[r2SCAN on r2SCAN+rVV10 geometries] clean (10-10)-oriented AlN surface, F atom (bonded to C; F-C 1.36 Å; one of 3 alike) of intact adsorbed hexafluorobutadiene, θ = 1.08 nm⁻² (remark: at best metastable, as a reacted form is lower): ground-state QTAIM charge of F = -0.68 e, Bader atomic charge q(F) in the core-hole final state, hole charge counted = 0.04 e, Bader electrons gained by the adsorbate upon core-hole creation (overestimates the charge transfer) = 0.29, range of initial-state F 1s core-level shifts among like atoms (max − min) = 0.75 eV
[r2SCAN on r2SCAN+rVV10 geometries] clean anatase TiO₂(101) surface, F atom (bonded to N; one of 3 alike) of intact adsorbed NF3, θ = 0.86 nm⁻² (remark: at best metastable, as a reacted form is lower; less sure, as electrons probably drifted into a level that the hole pulls down): Bader atomic charge q(F) in the core-hole final state, hole charge counted = 0.22 e, Bader electrons gained by the adsorbate upon core-hole creation (overestimates the charge transfer) = 0.18
[r2SCAN on r2SCAN+rVV10 geometries] bare Cu(111), F atom (in F5Mo; bonded to Mo) of the adsorbed product of the step MoF6 → MoF5* + F*, coverage 1.14 per nm² (remark: may be in another magnetic state; the product may have lower forms): ground-state QTAIM charge of F = -0.54 e, Bader atomic charge q(F) in the core-hole final state, hole charge counted = 0.02 e, Bader electrons gained by the adsorbate upon core-hole creation (overestimates the charge transfer) = 0.96
[r2SCAN on r2SCAN+rVV10 geometries] aminated m-HfO₂(001) with 3.8 bridging NH₂/nm² and 3.8 bridging OH/nm², F atom (in F5W; bonded to W; accepting an H bond from N, accepting an H bond from O; one of 4 alike) of reacted WF6 (split into F5H2NW (with NH2 from the slab, on Hf and O) and F (on Hf)), θ = 0.95 nm⁻² (remark: the surface is metastable, as it has a lower form; other products may be lower): ground-state QTAIM charge of F = -0.69 e, Bader atomic charge q(F) in the core-hole final state, hole charge counted = 0.00 e, Bader electrons gained by the adsorbate upon core-hole creation (overestimates the charge transfer) = 0.29, range of initial-state F 1s core-level shifts among like atoms (max − min) = 0.29 eV
[r2SCAN on r2SCAN+rVV10 geometries] (2×1)-reconstructed Si₀.₅Ge₀.₅(100) with each dimer atom capped by a single H, F atom (in F3S; bonded to S; F-S 1.59 Å) of reacted SF4 (split into F3S (on Ge) and F (on Si)), θ = 0.82 nm⁻² (remark: one random arrangement of the alloy; other products may be lower; less sure, as electrons probably drifted into a level that the hole pulls down): Bader atomic charge q(F) in the core-hole final state, hole charge counted = 0.03 e, Bader electrons gained by the adsorbate upon core-hole creation (overestimates the charge transfer) = 0.44
[r2SCAN on r2SCAN+rVV10 geometries] bare amorphous Al₂O₃ substrate, F atom (bonded to W, and to Al of the surface; one of 2 alike) of intact adsorbed WF6, θ = 0.90 nm⁻² (remark: one small patch, and a learned potential made the glass; partly dissociated, with a bond stretched by over 18%; at best metastable, as a reacted form is lower): ground-state QTAIM charge of F = -0.78 e, Bader atomic charge q(F) in the core-hole final state, hole charge counted = -0.02 e, Bader electrons gained by the adsorbate upon core-hole creation (overestimates the charge transfer) = 0.12, range of initial-state F 1s core-level shifts among like atoms (max − min) = 0.08 eV
[r2SCAN on r2SCAN+rVV10 geometries] hexagonal La₂O₃ with a bare (0001) surface, F atom (in F4S; bonded to S, and to La of the surface; F-S 1.85 Å, F-surface La 2.73 Å) of reacted SF6 (split into F4S (on La) and 2 × F (on La)), θ = 0.83 nm⁻² (remark: other products may be lower): ground-state QTAIM charge of F = -0.68 e
[r2SCAN on r2SCAN+rVV10 geometries] clean (110)-oriented InP surface, F atom (in F5W; bonded to W; F-W 1.90 Å; one of 4 alike) of the adsorbed product of the step WF6 → WF5* + F*, θ = 0.68 nm⁻² (remark: the product may have lower forms): ground-state QTAIM charge of F = -0.68 e, range of initial-state F 1s core-level shifts among like atoms (max − min) = 0.34 eV